| formula | case | functional | remark | minimum bond distance r_min(Si–H) [Å] | longest Si–H bond length [Å] | minimum bond distance r_min(Si–N) [Å] | longest Si–N bond length [Å] | d(Si–O_surf) [Å] | height above the topmost non-hydrogen atom of the adsorbate-free surface [Å] |
|---|---|---|---|---|---|---|---|---|---|
| hydroxylated monoclinic ZrO₂ (-111) facet with 4.5 μ-OH groups per nm² | Si atom (bonded to 2 H and 2 N, and to O of the surface) of intact adsorbed SiH2(NEt2)2, surface coverage 0.75 nm⁻² | r2SCAN+rVV10 | a bond of the surface opens | 1.59 | 1.60 | 1.76 | 1.80 | 1.71 | 0.6 |